Formula & Symmetry & Case & Method & Remark & Result \\
\hline
HfZrMo2C4 & C2/m & - & DFT-PBEsol & - & shortest bond length from Mo to its first coordination sphere 2.178 Å; first-shell Mo bond distance (max.) 2.215 Å \\
WMoO6 & P4mm & +2% biaxial strain in the (001) plane, other dimensions held & DFT-PBEsol & doubtful & shortest bond length from Mo to its first coordination sphere 1.703 Å \\
WMoSe2Te2 & Cm & - & rev-vdW-DF2 & - & shortest bond length from Mo to its first coordination sphere 2.543 Å; first-shell Mo bond distance (max.) 2.729 Å \\
Zr3NbMo2N6 & Cm & - & DFT-r2SCAN & - & shortest bond length from Mo to its first coordination sphere 2.204 Å; first-shell Mo bond distance (max.) 2.376 Å \\
TiMoS3 & P21/m & - & DFT-r2SCAN & - & shortest bond length from Mo to its first coordination sphere 2.342 Å; first-shell Mo bond distance (max.) 2.782 Å \\
MoTa2VO8 & Cm & - & DFT-PBE & - & shortest bond length from Mo to its first coordination sphere 1.776 Å; first-shell Mo bond distance (max.) 1.776 Å \\
Mo2ReS6 & Cm & - & PBE+D3(BJ) & - & shortest bond length from Mo to its first coordination sphere 2.393 Å; first-shell Mo bond distance (max.) 2.428 Å \\
W3MoSi8 & P2/m & - & DFT-r2SCAN & - & shortest bond length from Mo to its first coordination sphere 2.607 Å; first-shell Mo bond distance (max.) 2.615 Å \\